DFT results

compound, symmetry, case, functional, remark, result
Cd2Hg4Se3Te3, "P3m1, no. 156", -, PET-OMat-S (machine-learned potential), -, lowest Γ-point phonon frequency excluding acoustic modes (imaginary reported as negative) 15.84 cm⁻¹
ordered HgSe0.75S0.25, "Cc, no. 9", -, DFT (LDA), doubtful: it includes the strain energy of another functional's geometry, formation energy from the elements -0.15 eV atom⁻¹
HfZrCuAgSn4, Pmm2, -, DFT (r2SCAN), -, density of states within about 0.2 eV of the Fermi energy 0.462 states/eV per atom
C5H14ClN3, "P21/c, no. 14", at 4 GPa, DSH, -, calculated Eg (direct) 7.934 eV
TiNiAl6, "C2/m, no. 12", "ordering with C2/m symmetry, 83% of pairs unlike", MEAM (force field), doubtful: it relaxed to a cell whose proportions differ from the given one's by over 8%, K0 119 GPa
Ti5Rh4Co, "P4/mmm, no. 123", -, PET-OMat-S (machine-learned potential), -, stiffness matrix element C44 56.49 GPa; νH 0.364; longitudinal sound velocity vl (polycrystalline) 5.561 km/s; polycrystalline shear wave velocity 2.574 km/s; Debye characteristic temperature from elastic data 353.1 K
ordered GaSb2P2.5As0.5, "P3m1, no. 156", -, DFT (PBEsol), -, volume 26.7 Å3/atom
Mg2LuSbO6, "R3, no. 146", at the lattice parameters of Mg2ScSbO6, DFT (r2SCAN), -, stiffness matrix element C13 121.3 GPa; stiffness matrix element C33 279.9 GPa; stiffness matrix element C44 105.9 GPa; νH 0.287; longitudinal sound velocity vl (polycrystalline) 6.870 km/s; polycrystalline shear wave velocity 3.757 km/s